{"formula": "Pd8AsS7", "sg": "P1", "xc": "DFT (r2SCAN)", "density [g/cm³]": 6.78, "energy above competing phases [meV/atom]": 57, "cohesive energy [eV/atom]": 3.92, "states at Fermi level [per eV per atom]": 0.30}
{"formula": "Li9La2Mg3As7", "sg": "P-6", "case": "compare: mixture", "xc": "BEEF-vdW", "formation energy in BEEF-vdW [eV per atom]": -0.862, "spread of the formation energy over BEEF-vdW's ensemble [eV per atom]": 0.147, "spread of the energy above the mixture of its competing phases [meV per atom]": 11, "share of the ensemble in which it lies below the mixture of its competing phases [%]": 0.00}